Compound, Space group, Method, Remark, Result
AcLaLi2F8, I-4, r²SCAN, -, mean Bader charge (Li) 0.92 e; mean Bader charge (La) 2.38 e; mean Bader charge (Ac) 2.49 e; mean Bader charge (F) -0.84 e
CrRb3F7, P4/mbm, r²SCAN+U, -, gap slope with pressure -9.9 meV/GPa; calculated gap slope with log volume 0.29 eV; calculated least direct gap slope with log volume 0.29 eV; log moment slope with log volume 0.03; hydrostatic bulk modulus 29.5 GPa
Pd2Sr2Si, C2/c, r²SCAN, -, reflectance (450 nm) 49 %; reflectance (550 nm) 56 %; reflectance (633 nm) 59 %; reflectance (650 nm) 59 %
Hf2AgIn, P4/mmm, r²SCAN, -, formation energy -0.1 eV/atom
SnTi4C2S, P-6m2, r²SCAN, "metallic, and in good metals electrons carry most of the heat", bulk over shear modulus 1.44; longitudinal sound speed 7.45 km/s; transverse sound speed 4.48 km/s; mean sound speed 4.95 km/s; Debye temperature 616 K; minimum lattice thermal conductivity 1.6 W/(m K)
Eu3VO8H3, P2_1/m, r²SCAN, -, mean Bader basin volume (Eu) 15.6 Å³; mean Bader basin volume (V) 6.9 Å³; mean Bader basin volume (O) 14.2 Å³; mean Bader basin volume (H) 2.4 Å³
InAgCsBr6, C2, HSE, -, calculated band gap 1.2 eV
AuCsI2Br2, P2_1/c, r²SCAN+rVV10 shifted to the HSE06 gap, -, calculated onset above band gap 0.08 eV; onset of direct absorption at 10 per μm 1.81 eV; direct absorption at 589 nm 30 per μm; efficiency of an ideal solar cell 0.5 μm thick by direct absorption 26.4 %
C12H11Cl2N3Zn, P-1, r²SCAN+rVV10, -, volume 11 Å³/atom
Ag4Sc3Si4, Immm, r²SCAN, -, mean interband ε2 from 800 to 2500 nm 29
Sb4As3, R-3m, r²SCAN+rVV10, -, permittivity at 633 nm (ε1) 2.3; permittivity at 633 nm (ε2) 38
Ga2Te2Se, Imm2, r²SCAN+rVV10, -, hole mass (along a) 0.28 m_e; hole mass (along c) 0.95 m_e
MgSrGe3, Cmcm, r²SCAN, -, resistivity times mean free path along worst axis 36.0 ×10⁻¹⁶ Ω m²
W3Cr5, Amm2, r²SCAN, -, states at Fermi level with spin-orbit coupling 0.20 per eV per atom; cohesive energy with spin-orbit coupling 4.86 eV/atom
Cs3HSe2O8, C2/c, r²SCAN, -, elastic constant (C11) 31.2 GPa; elastic constant (C12) 11.7 GPa; elastic constant (C13) 15.6 GPa; elastic constant (C22) 32.9 GPa; elastic constant (C23) 18.0 GPa; elastic constant (C33) 36.7 GPa
ZrPa3Cs3Te8, R-3m, r²SCAN+rVV10, -, magnetic moment 0.0 μB/atom